Calculated properties

When interstitial-type O defect near the boundary of non-crystalline HfO2 on non-crystalline In3GaZn2O8 (1.0 Å into the amorphous HfO2 from interface 1, bonded to 2 Hf + 1 O + 1 Zn at charge +2, bonded to 1 Hf + 1 In + 1 Zn at charge -2) is calculated with HSE06 (remark: one site in one model; a metastable level; this method missed its lab check), the (0/-1) charge transition level above the a-In3GaZn2O8 VBM is 1.98 eV, the conduction band minimum of amorphous In3GaZn2O8 minus the (0/-1) charge transition level is 0.28 eV, the (0/-1) charge transition level above the a-HfO2 VBM is 2.40 eV, the conduction band minimum of amorphous HfO2 minus the (0/-1) charge transition level is 3.15 eV, the (-1/-2) charge transition level above the a-In3GaZn2O8 VBM is 1.22 eV and the conduction band minimum of amorphous In3GaZn2O8 minus the (-1/-2) charge transition level is 1.05 eV. When interstitial-type O defect near the boundary of non-crystalline Al2O3 on non-crystalline In3GaZn2O8 (2.9 Å into the amorphous Al2O3 from interface 2, bonded to 2 Al + 1 In at charge +2, bonded to 2 Al + 1 Zn at charge -2) is calculated with r²SCAN (remark: one site in one model; a metastable level in HSE06; the glass itself may hold the carrier; includes a wider rearrangement of the stack; not converged with the cell's size; its depth differs with its charge; the same calculation in HSE06 missed its lab check), the (-1/-2) charge transition level above the a-In3GaZn2O8 VBM is 0.18 eV.